PW6B95-D3(BJ)//ωB97X-D3(BJ) run on Sc(NH2)Cl2···NH3 precursor complex on the gas-phase protolysis pathway to Sc(NH2)2Cl + HCl, in the singlet electronic state (remark: not checked against measurements) finished: enthalpy relative to the separated reactants at 298 K = -128.5 kJ/mol